Calculated properties

| crystal | symmetry | case | method | remark | result |
|---|---|---|---|---|---|
| hydroxylated anatase TiO2(001), with 4.7 terminal OH per nm², after adsorbing 0.8 HF per nm² | - | 1.28 nm² cell | r²SCAN+rVV10 | a rebuilt layer, which a real surface needn't reach; from a provisional projection | F-Ti ICOHP (avg.), added F attached to 1 Ti -5.27 eV; avg. F-Ti bond order from ICOBI, added F on 1 Ti 0.72 |
| hafnium silicate | No. 141 | H interstitial, q = -1 | r²SCAN | such values missed their lab check, which had only other elements; the frozen core may make Hf's shifts 10 to 20% too large | initial-state contribution to the Hf 4f XPS binding-energy shift from the pristine crystal, averaged over 2 atoms 2.8 Å from the defect centre -0.31 eV; initial-state Hf 4f core-level binding energy shift relative to the pristine crystal for an atom 4.1 Å from the defect center -0.53 eV |
| clean Mo(110) | - | tricarbonyl(cycloheptatriene)molybdenum adsorbed on a full inhibitor layer of butanal (bound by butanal → C4H7O* + ½ H2; 5.9 per nm²), supercell area 1.54 nm², p_gas = 10 Pa | transition-state theory on r²SCAN+rVV10 | not checked against measurements; with estimated vibrations | log10 of the equilibrium fractional coverage by the intact molecule at 250 °C, ignoring reactions -9.3 |
| amorphous In-Zn-O with In:Zn = 2:1 | - | O atom (of a hydroxyl; neighbours Zn at 2.06 Å (which has 4 O), In at 2.23 Å (6 O), In at 2.31 Å (6 O); H at 0.980 Å; 0.98 Å from the defect) at interstitial H (charge +1; as a hydroxyl; nearest metals In at 2.6 Å, Zn at 2.6 Å, In at 2.7 Å, In at 3.1 Å and In at 3.2 Å) | r²SCAN | such values missed their lab check; a learned potential made the glass; includes a lasting rearrangement of the glass | ¹⁷O NMR quadrupolar coupling parameter C_Q -5.69 MHz; asymmetry parameter η of the electric field gradient tensor 0.14 |
| clean (100) surface of silicon with p(2×2) ordering of buckled dimers | - | F atom (bonded to Ta; F-Ta 1.88 Å; one of 3 alike) of intact adsorbed TaF5, surface concentration Γ = 0.85 nm⁻² | r²SCAN ΔSCF on r²SCAN+rVV10 geometries | its lab check passed, but had no case like this; partly dissociated, with a bond stretched by over 18%; less sure, as electrons probably drifted into a level that the hole pulls down | F 1s core-electron binding energy (CEBE) from the adsorbate-free substrate's vacuum level on a scale anchored to one measured line 690.57 eV |
| clean AlAs(110) | - | band of the As-H stretch of AsH bonded to Al and C (one mode per cell) at the reacting site after the step AsH2C(CH3)3(g) → AsHC(CH3)3* + H* (at two bonded surface atoms (bare Al and bare As)), cell area 1.4 nm² | r²SCAN+rVV10 | the product may have lower forms | band position (harmonic approximation) 2162 cm-1; Morse estimate of the anharmonic vibrational wave number 2081 cm-1; harmonic frequency ω of the deuterated analog (D for H) 1539 cm-1 |
| gaseous MoOCl(NH2) | - | name: amidochlorooxomolybdenum | ωB97X-D3(BJ) | a ground state's spin is unsure | distance between the molybdenum and oxygen atoms 1.652 Å; distance between the molybdenum and chlorine atoms 2.292 Å; distance between the molybdenum and nitrogen atoms 1.948 Å; chlorine–molybdenum–nitrogen angle 116 deg; chlorine–molybdenum–oxygen angle 120 deg; nitrogen–molybdenum–oxygen angle 123 deg |
| amorphous Ga2O3 | - | O atom (bonded to 3 Ga at 1.86 to 1.89 Å), defect-free, quenched sample 4 | HSE06 on r²SCAN geometries | such values missed their lab check; a learned potential made the glass | ¹⁷O NMR quadrupolar coupling parameter C_Q 5.87 MHz |
| isolated neutral Br–Hf diatomic system | - | lowest electronic state found, relative to the separated-atom limit | scalar-relativistic CCSD(T) | not checked against measurements; lacks spin-orbit coupling, which matters here | two-body interaction energy at 1.1 Å separation 131.3 eV; two-body interaction energy at 1.2 Å separation 86.23 eV; two-body interaction energy at 1.3 Å separation 56.99 eV; two-body interaction energy at 1.4 Å separation 36.69 eV; two-body interaction energy at 1.5 Å separation 23.08 eV; two-body interaction energy at 1.6 Å separation 13.82 eV |
| amorphous SiBCN with 8% H (modelled as Si28B24N54C8H10) | - | reaction Si-C + H2O → Si-OH + H-C of one molecule with one Si-C bond, at one 2.01 Å bond picked as typical, with the attacked Si bonded to 2 N and 2 C, and the leaving C to 4 Si at angles of 91°, 115° and 117° to the bond | r²SCAN on r²SCAN+rVV10 geometries | not checked against measurements; the glass is a bond-switching model; this glass's gap and easiest reactions may be those of defects | pre-reactive complex energy relative to the separated reactants (free molecule and empty glass) 4.04 eV |
| PZT 50/50 | No. 160 | As substitutional on O, Wyckoff site 9b, coordinated by 1 Zr, 1 Ti and 1 Pb at an average distance of 2.19 Å | DD-RSH-CAM | a further charge may be stable; this method missed its lab check | upper limit of the stable charge-state range 5 e; lowest thermodynamically stable charge state -1 e |
| amorphous SiO2 on β-Ga2O3(010) | - | Si atom (bonded to 4 O at 1.57 to 1.68 Å; 0.6 Å into the amorphous SiO2 from the interface) in a stack | r²SCAN ΔSCF on HSE06 geometries | atoms' shifts narrowly missed their lab check; one small model of the interface; the frozen core made Si's shifts 12% too large in test molecules | ΔBE(Si 2p) vs. the amorphous SiO2 interior mean -0.32 eV |
| β-Si3N4(0001) with 6.0 NH2 and 6.0 NH per nm² | - | reaction N-MoCl4* + NH3 + NH3 → N-MoCl3(NH2)* + NH3·HCl (co-reactant's ligand exchange; following N-H* + MoCl5 → N-MoCl4* + HCl; the grafted Mo is bonded to one N of the surface; one surface proton has also moved), 1.50 nm² cell | transition-state theory on ωB97M-V//r²SCAN+rVV10 | r2SCAN+rVV10 missed its lab check on barriers; the products lie above the transition state; the saddle may be that of another motion | base-10 logarithm of the rate constant (s⁻¹) at 100 °C, with the adsorbed state as the initial state -1.8; base-10 logarithm of the rate constant (s⁻¹) at 200 °C, with the adsorbed state as the initial state 1.0; base-10 logarithm of the rate constant (s⁻¹) at 300 °C, with the adsorbed state as the initial state 2.9; base-10 logarithm of the rate constant (s⁻¹) at 400 °C, with the adsorbed state as the initial state 4.2 |
| (Al, Nb) co-doped monoclinic HfO2 (P21/c) with 6.25% Al and 6.25% Nb on the cation sites | - | epitaxially strained to the (001) plane of the polar phase at +2% biaxial strain, in its own lowest-energy orientation, single Hf28Al2Nb2O64 SQS | GGA-PBEsol | not checked against measurements | mean static k value at fixed strain 19.3; static relative permittivity perpendicular to the film, strain fixed, long and twofold axes in-plane 21.9; ⟨ε∞⟩ 5.00; lowest principal static dielectric constant at constant strain 16.2; middle eigenvalue of the static dielectric tensor at fixed strain 19.7; maximum principal static dielectric constant, strain-clamped 22.0 |
| second transition state for cleavage of the Si–O bond in the SiO2 cluster model Si(OSiH3)3-OH by H2F3⁻ in water | - | 3 further explicit waters, etchant at 1 mol/L, associative path; at this point: Si-O breaks | ωB97M-V/SMD//B3LYP-D4 | - | Wiberg bond order (WBO) of the silicon–oxygen bond to the leaving group 0.20; IAO partial charge of the central Si 1.95 e; intrinsic atomic orbital (IAO) charge of the departing oxygen -0.75 e |
| TiN(111), with a full layer of O in the places of the next N, and H on one O in three | - | reaction O-H* + Hf(NMe2)4 → O-Hf(NMe2)3* + HNMe2 (first ligand exchange), 0.93 nm² cell | RPBE//r²SCAN+rVV10 | not checked against measurements; other bonds change too | energy of reaction between isolated reactants and isolated products -1.26 eV; ΔE_rxn from the separated reactants to the adsorbed products, prior to desorption 0.25 eV |
| clean Ru(0001) | - | reaction CH3S* → CH3* + S* at a full inhibitor layer of methanethiol (bound by MeSH → CH3S* + ½ H2; 6.3 per nm²), 1.57 nm² supercell | r²SCAN+rVV10 | this method missed its lab check on layers' densities and losses | activation energy 0.57 eV |
| titanium | No. 194 | interstitial N (N_i) diffusion, fastest direction: [001] | r²SCAN + harmonic transition-state theory | this method missed its lab check on diffusivities | base-10 logarithm of the diffusivity D (m²/s) at 100 °C -39.3; base-10 logarithm of the diffusivity D (m²/s) at 400 °C -24.4; base-10 logarithm of the diffusivity D (m²/s) at 800 °C -17.5; diffusion Ea (local Arrhenius slope, 400 °C) 2.48 eV; log₁₀[D₀/(m² s⁻¹)] at 400 °C -5.9 |
| amorphous Ga-Zn-O with Ga:Zn = 5:1 | - | O atom (bonded to 2 Ga and 1 Zn at 1.81 to 1.97 Å), defect-free, melt-quenched sample 2 | r²SCAN with semicore states | such values missed their lab check; a learned potential made the glass | ¹⁷O NMR quadrupolar coupling parameter C_Q 5.19 MHz |
| amorphous In-Ga-Zn oxide (In:Ga:Zn = 4:1:1) | - | O atom (neighbours Zn at 1.96 Å (which has 4 O), Zn at 2.10 Å (5 O), In at 2.12 Å (4 O), In at 2.22 Å (6 O); 3.19 Å from the defect) at an O vacancy (charge +1; the missing O was bonded to 3 In and 1 Zn; nearest metals In at 2.0 Å, In at 2.3 Å, Zn at 2.4 Å, In at 2.4 Å and Zn at 3.2 Å) | r²SCAN | a learned potential made the glass; it may ionize in a larger cell; this form is never the stable one in HSE06 | s-channel spin population in the atom's projector augmented-wave sphere 0.004 electrons; np↑ − np↓ within the atomic PAW sphere 0.039 electrons |
| SiFCH3* decomposition to CH3* + SiF* on an Si-terminated IrSi(011) slab with axes labelled so that b < a < c | - | - | r²SCAN+rVV10//rev-vdW-DF2 | not checked against measurements | energy change of the surface reaction, each species adsorbed on its own 0.19 eV |
| Al–Ga co-doped polar o-phase Hf0.5Zr0.5O2 (Pca2_1) with Al on 3.12% and Ga on 3.12% of cation sites, compensated by vacancies on 1.56% of O sites | - | stress-free, one Hf15Zr15AlGaO63 SQS, monodomain, 1 = long axis, 3 = polarization direction with fluorite as the nonpolar reference | HSE | not checked against measurements | second-order elastic constant C44 74 GPa; second-order elastic constant C55 58 GPa; second-order elastic constant C66 96 GPa |
| N occupying the oxygen site in amorphous 2:2:1 In-Ga-Zn oxide | - | site bonds in the undoped host: Ga–O 1.83 Å, Zn–O 1.99 Å, In–O 2.18 Å, EF = E_VBM + Eg, atomic references ½N2 and ½O2 | r²SCAN | a learned potential made the glass; not checked against measurements, and a related check on crystals missed; a single hole may be bound too weakly; one site in one model | formation energy of the defect in the 0 charge state 4.76 eV |
| Si-terminated CoSi2(111)/Ru(0001) coincidence interface containing interstitial N | - | 1 solute per 0.86 nm², 7:13 surface unit cell match, twist angle 5.2°, Ru strain 2% and 2% | r²SCAN | this method missed its lab check; an idealized interface, with no sites tried inside the Ru; the conductor would break within itself first | free-surface minus interface segregation energy per solute atom (Rice-Wang, negative = embrittling), with the solute on the Ru fracture surface -2.08 eV; Δ(2γ_int), solute on the Ru fracture surface -0.39 J m-2 |